DFT results

r2SCAN+rVV10 predicts that the etch step *Zn + *OH + HF(g) + NH3(g) → *Zn-F + H2O(g) + NH3(g) (HF turning OH into H2O, with NH3 as the proton's relay) on wurtzite ZnO(0001) surface bearing 5.6 bridging OH groups per nm² (1.08 nm² surface cell) (remark: not checked against measurements; a better way to the gas may need less; the polar slab has an unscreened field) has a desorption energy of both gaseous products of 2.04 eV.